Computed values

SevenNet-l3i5 (machine-learned potential) run on tetragonal Hf₃Cr₂N₅ (I4/mmm, tetragonal) (remark: without LO-TO splitting) finished: top optical phonon = 578 cm-1
r2SCAN+D3(BJ) run on TaNb2MoS8 (Pmm2), neutral Nb vacancy (site 1 of 2), 24-atom cell, from the pure elements finished: defect formation energy = 6.14 eV